DFT results

compound & space group & method & remark & enthalpy of formation [eV/atom] \\
\hline
ordered PbHf$_{0.5}$Ti$_{0.5}$O$_{3}$ & P4mm, No. 99 & GGA-PBE & doubtful: it includes the strain energy of another functional's geometry & -2.38 \\
Ge2SbGaTe5 & P3m1 & rev-vdW-DF2 & - & -0.12 \\
Fe1 Mo3 N4 & P2/m, No. 10 & SevenNet-0 (machine-learned potential) & - & -0.40 \\
Hf2 Nb1 O8 V1 & Cmm2, No. 35 & GGA-PBE & doubtful: it includes the strain energy of another functional's geometry & -2.92 \\
Hg1 N2 Ti2 & P4mm, No. 99 & GGA-PBEsol & doubtful: it relaxed to a cell whose proportions differ from the given one's by over 8% & -1.20 \\
Nb1 Ni2 Si4 Ti1 & P2/m, No. 10 & MACE-MPA-0 (machine-learned potential) & - & -0.47 \\
As1 Co1 Ru1 & P4/nmm, No. 129 & GGA-PBE & doubtful: it includes the strain energy of another functional's geometry & 0.04 \\
Co1 Ga1 O4 Zn1 & Imma, No. 74 & PBE+U & - & -1.83 \\